DFT results

Zn₃MgO₄ (space group Pm3̄m) / DFT-HSE06 (remark: doubtful: it includes the strain energy of another functional's geometry) / energy of mixing ΔE_mix (reference states: MgO and ZnO, both in space group Fm3̄m) -2.676 meV per atom
ZnMgO₂ (space group P4/mmm) / PW91 / energy of mixing ΔE_mix (reference states: MgO and ZnO, both in space group Fm3̄m) -7.421 meV per atom
ZnMg₃O₄ (space group Pm3̄m) / DFT-PBE (remark: doubtful: it includes the strain energy of another functional's geometry) / energy of mixing ΔE_mix (reference states: MgO and ZnO, both in space group Fm3̄m) -4.770 meV per atom